crystal & symmetry & case & functional & remark & result \\
\hline
cubic PdCuPtSn & F-43m, cubic & with the lattice vectors of AgCuPtSn & DFT-PBEsol & - & DOS near EF (about ±0.2 eV) 0.440 states/eV per atom; average Fermi velocity 8.081 10⁵ m/s \\
tetragonal PdAuAg6 & P4/mmm, tetragonal & -2.4% biaxial strain in (001), no Poisson relaxation & vdW-DF-cx & - & DOS near EF (about ±0.2 eV) 0.208 states/eV per atom \\
hexagonal CoNbSe4 & P-6m2, hexagonal & biaxially strained by -1% in the (0001) plane & rev-vdW-DF2 & - & DOS near EF (about ±0.2 eV) 0.735 states/eV per atom; E_strained − E_unstrained 2.243 meV/atom; mean in-plane stress (negative in compression) -1.856 GPa \\
rock-salt LaAs & - & +1% uniaxial deformation along [111] & WC & doubtful & DOS near EF (about ±0.2 eV) 0.112 states/eV per atom \\
rhombohedral RuNi & R-3m, rhombohedral & biaxially strained by +0.8% in the (0001) plane & SCAN & - & DOS near EF (about ±0.2 eV) 1.074 states/eV per atom; average Fermi velocity 4.434 10⁵ m/s \\
cubic NaAg2 & Fd-3m, cubic & - & DFT-r2SCAN & - & DOS near EF (about ±0.2 eV) 0.280 states/eV per atom \\
tetragonal Sb & I41/amd, tetragonal & - & DFT-PBEsol & - & DOS near EF (about ±0.2 eV) 0.531 states/eV per atom; average Fermi velocity 13.73 10⁵ m/s \\
body-centered cubic Ru & - & - & DFT (LDA) & - & DOS near EF (about ±0.2 eV) 1.866 states/eV per atom; average Fermi velocity 3.896 10⁵ m/s \\
cubic Cd3WS6 & Fm-3m, cubic & - & TPSS & - & DOS near EF (about ±0.2 eV) 0.781 states/eV per atom \\
antiperovskite Cr3GaN & Pm-3m & - & DFT-r2SCAN & - & DOS near EF (about ±0.2 eV) 0.889 states/eV per atom \\
tetragonal CoFe3 & P4/mmm, tetragonal & - & revPBE & - & DOS near EF (about ±0.2 eV) 0.509 states/eV per atom; average Fermi velocity 3.790 10⁵ m/s; spin polarization ratio near the Fermi energy -16.80 %; maximum atom-resolved spin moment 2.612 μ_B \\
Ca2CuSbO4 & P4/mmm & at 5 GPa & DFT-PBE & - & DOS near EF (about ±0.2 eV) 0.209 states/eV per atom \\
hexagonal AlPN2 & P-6m2, hexagonal & with the lattice vectors of AlBN2 & PBEsol+D3(BJ) & - & DOS near EF (about ±0.2 eV) 0.301 states/eV per atom; average Fermi velocity 7.358 10⁵ m/s \\
orthorhombic Zr3CN2 & Immm, orthorhombic & +2% uniaxial deformation along [001] & revTPSS & - & DOS near EF (about ±0.2 eV) 0.281 states/eV per atom \\
rhombohedral PbRuP2 & R3m, rhombohedral & at 4 GPa & revTPSS & - & DOS near EF (about ±0.2 eV) 0.604 states/eV per atom; average Fermi velocity 4.812 10⁵ m/s \\
tetragonal Fe2RuNi2 & I4mm, tetragonal & - & rSCAN & - & DOS near EF (about ±0.2 eV) 0.790 states/eV per atom; spin polarization ratio near the Fermi energy -36.74 %; maximum atom-resolved spin moment 2.945 μ_B \\
theta-CuGa2 & - & +1.5% uniaxial deformation along [110] & DFT-r2SCAN & - & DOS near EF (about ±0.2 eV) 0.253 states/eV per atom; average Fermi velocity 11.41 10⁵ m/s \\
orthorhombic MoSnS4 & Cmmm, orthorhombic & at 1 GPa & DFT-PBEsol & - & DOS near EF (about ±0.2 eV) 0.506 states/eV per atom \\
hexagonal SnVS2Se2 & P-6m2, hexagonal & - & PBE+D3(BJ) & - & DOS near EF (about ±0.2 eV) 0.583 states/eV per atom \\
Cu2NI & I-4m2 & at 2 GPa & DFT-PBE & - & DOS near EF (about ±0.2 eV) 0.659 states/eV per atom; average Fermi velocity 3.501 10⁵ m/s \\
MoReSe4 & P-6m2 & at 1.5 GPa & PBE+D3(BJ) & - & DOS near EF (about ±0.2 eV) 0.508 states/eV per atom \\
omega-Ta & - & - & DFT-PBEsol & - & DOS near EF (about ±0.2 eV) 1.036 states/eV per atom; average Fermi velocity 4.617 10⁵ m/s \\
Zr3S4 & Cmmm & -3% biaxial strain in the (100) plane & DFT-PBE & - & DOS near EF (about ±0.2 eV) 0.458 states/eV per atom; mean in-plane stress (negative in compression) -5.518 GPa \\
tetragonal ordered Cd0.5Hg2.5Sb2 & P-42m, tetragonal & - & revTPSS & doubtful & DOS near EF (about ±0.2 eV) 0.382 states/eV per atom \\
monoclinic Co2PtNiSi4 & Pm, monoclinic & at 6 GPa & DFT-PBE & - & DOS near EF (about ±0.2 eV) 0.309 states/eV per atom \\
Ag5CuSb2 & Pm & - & DFT-PBEsol & - & DOS near EF (about ±0.2 eV) 0.242 states/eV per atom \\
hexagonal SnReS4 & P-6m2, hexagonal & - & LDA (VWN) & - & DOS near EF (about ±0.2 eV) 0.381 states/eV per atom \\
monoclinic PtNi3Ge4 & Pm, monoclinic & biaxially strained by -1% in the (100) plane & DFT-r2SCAN & - & DOS near EF (about ±0.2 eV) 0.319 states/eV per atom \\
rhombohedral Fe2Co4InAl & R-3m, rhombohedral & biaxially strained by +1.2% in the (0001) plane & DFT (LDA) & doubtful & DOS near EF (about ±0.2 eV) 0.342 states/eV per atom; spin polarization ratio near the Fermi energy 22.19 % \\
cubic FeCo3 & Pm-3m, cubic & - & DFT-PBE & - & DOS near EF (about ±0.2 eV) 1.037 states/eV per atom; average Fermi velocity 3.348 10⁵ m/s; spin polarization ratio near the Fermi energy -65.80 %; maximum atom-resolved spin moment 2.606 μ_B \\
rock-salt LaSb & Fm-3m & - & DFT-PBEsol & - & DOS near EF (about ±0.2 eV) 0.156 states/eV per atom; average Fermi velocity 5.184 10⁵ m/s \\
Ba2TiNbO6 & Fm-3m & at 8 GPa & DFT-PBE & - & DOS near EF (about ±0.2 eV) 0.202 states/eV per atom \\